{"compound": "Br6GeRbSb", "space_group": "P312, #149", "system": "+2% strain along [0001], no Poisson relaxation", "method": "r²SCAN", "mean distance to the nearest neighbour [Å]": 2.897, "shortest distance from Ge to its first shell of neighbours [Å]": 2.824, "longest distance from Ge to its first shell of neighbours [Å]": 2.824}
{"compound": "PdNb2S4Se2", "space_group": "C2/m", "system": "+1% uniaxial strain along [010], other dimensions held", "method": "r2SCAN+D3(BJ)", "mean distance to the nearest neighbour [Å]": 2.427, "shortest distance from Nb to its first shell of neighbours [Å]": 2.482, "longest distance from Nb to its first shell of neighbours [Å]": 2.628}
{"compound": "Al5NbRh4", "space_group": "P4/mmm, #123", "system": "using the NbNi4Al5 cell parameters", "method": "r²SCAN", "mean distance to the nearest neighbour [Å]": 2.524, "mean distance from the Rh site to its 8 nearest neighbours [Å]": 2.501}
{"compound": "Mn2Sn2Y", "space_group": "I4/mmm, #139", "system": "using the YMn2Ge2 cell parameters", "method": "r²SCAN", "mean distance to the nearest neighbour [Å]": 2.640, "mean distance from the Sn site to its 5 nearest neighbours [Å]": 2.522}
{"compound": "O2Pd", "space_group": "P-3m1, #164", "system": "using the NiO2 cell parameters", "method": "r2SCAN+D3(BJ)", "mean distance to the nearest neighbour [Å]": 1.964, "mean distance from the Pd site to its 6 nearest neighbours [Å]": 1.964}
{"compound": "BiCoS", "space_group": "Pmn2_1, #31", "system": "under biaxial strain of +2.25% in the (010) plane, other dimensions fixed", "method": "r²SCAN", "mean distance to the nearest neighbour [Å]": 2.420, "shortest distance from Co to its first shell of neighbours [Å]": 2.327, "longest distance from Co to its first shell of neighbours [Å]": 2.608}
{"compound": "YCrF6", "space_group": "R-3", "method": "r²SCAN", "mean distance to the nearest neighbour [Å]": 1.938, "mean distance from the Y site to its 6 nearest neighbours [Å]": 2.169}
{"compound": "O8Pb3Ta2", "space_group": "R-3m, #166", "system": "using the Ba3Ta2O8 cell parameters", "method": "HSE06", "mean distance to the nearest neighbour [Å]": 1.981, "mean distance from the Pb site to its first shell of neighbours [Å]": 2.602}
{"compound": "GeSe", "space_group": "Pnma", "system": "on the lattice of SnSe", "method": "r2SCAN+rVV10", "mean distance to the nearest neighbour [Å]": 2.530, "mean distance from the Ge site to its 3 nearest neighbours [Å]": 2.611}
{"compound": "AlBNP", "space_group": "Pmm2, #25", "system": "+2.4% strain along [001], no Poisson relaxation", "method": "r²SCAN", "mean distance to the nearest neighbour [Å]": 1.802, "shortest distance from Al to its first shell of neighbours [Å]": 1.928, "longest distance from Al to its first shell of neighbours [Å]": 1.928}
{"compound": "BeAg2SnO4", "space_group": "I-4", "system": "on the lattice of BeAg2GeO4", "method": "r²SCAN", "mean distance to the nearest neighbour [Å]": 1.814, "mean distance from the Sn site to its 4 nearest neighbours [Å]": 1.931}
{"compound": "BaAg2P2", "space_group": "I4/mmm", "system": "on the lattice of BaCu2P2", "method": "r²SCAN", "mean distance to the nearest neighbour [Å]": 2.677, "mean distance from the Ag site to its 4 nearest neighbours [Å]": 2.557}